With MACE-MPA-0 (machine-learned potential), we obtain for Hf6IrCo [I4/mmm] a heat of formation of -0.32 eV per atom.

Calculations on tetragonal WRu2Zn [P4/mmm] with RPA@r2SCAN (remark: doubtful: it includes the strain energy of another functional's geometry) yield a heat of formation of -0.10 eV per atom.